Crystal & Case & Functional & Remark & Most stable defect charge state with the Fermi energy at the top of the silicon valence band [e] & Stable charge state with the Fermi level at the conduction band minimum of Si [e] \\
\hline
a Si dangling bond (backed by two N and one O) with added S near the interface of Si4O5N2 on Si(001) & 4.1 Å into the amorphous Si4O5N2 from interface 1 & HISS & one site in one model; shallow levels aren't counted; a lower structure may be missing; the passivant also bonds to other atoms; its rebonding leaves an atom further out short of a bond & 1 & -1 \\